rVV10 run on CH3N3O2Se in P-1 finished: electron band mass = 2.68 m0
r2SCAN meta-GGA run on Be4Mg2SeTe5 in No. 8, under 1 GPa pressure (remark: doubtful) finished: electron band mass = 0.38 m0
HSE06 hybrid DFT run on OSeSn in No. 144 finished: electron band mass = 0.29 m0
GGA-PBEsol run on Li3Te4V in No. 215 finished: electron band mass = 1.68 m0
TASK run on GeMgRb2S4 in No. 121 finished: electron band mass = 1.02 m0
vdW-DF-C09 run on alpha-SnSe in Pnma, +1.5% uniaxial strain along [001] finished: electron band mass = 0.22 m0
HISS run on C4H10Cl2N10Zn in C2/c, at 8 GPa (remark: doubtful) finished: electron band mass = 3.91 m0
HSE06+D3 run on C2H8AtN in No. 12 finished: electron band mass = 0.66 m0